With DFT-LDA, we obtain for B2 RhAl a mean density of states in a window of roughly ±0.2 eV centred on E_F of 0.258 states/eV per atom, a mean carrier speed at the Fermi energy of 5.880 10⁵ m/s, a modulus of rigidity (Hill average) of 105.2 GPa, an E_Hill of 272.5 GPa, an elastic stiffness coefficient c11 of 329.7 GPa and an elastic stiffness coefficient c12 of 168.4 GPa.
Calculations on Cd₃ZnS₄ (No. 156) with GGA-PBEsol yield an E_form of -0.67 eV per atom.
With r2SCAN meta-GGA, we obtain for Pb₆GaBi (No. 166) a mean density of states in a window of roughly ±0.2 eV centred on E_F of 0.596 states/eV per atom.
Calculations on a two-dimensional (2D) nanosheet of BiScTe₃ with r²SCAN+D3(BJ) yield a computed electronic band gap of 1.60 eV.
With GGA-PBEsol, we obtain for FePdPt₂ (No. 47) (+2.25% shear deformation between [010] and [100]) a computed electronic band gap of 0.00 eV.
With PET-MAD-S 1.6 (machine-learned potential), we obtain for ZrAuPb₂ (No. 129) a volume of 23.7 Å³/atom.
Calculations on Al₂Co (No. 139) with GGA-PBE yield a computed electronic band gap of 0.00 eV.
Calculations on beta-H₂CdO₂ (-0.8% (0001) biaxial strain) with PBE+D3(BJ) yield a lowest zone-center optical phonon frequency (negative if imaginary) of 235.7 cm^-1, a mean high-frequency relative permittivity of 3.522, a n_∞ (orientational average) of 1.877 and a linear birefringence (e-ray index minus o-ray index) of -0.196. When unstrained H2CdO2 (P-3m1) is measured, the refractive index is 1.802 (at 589 nm, middle principal value).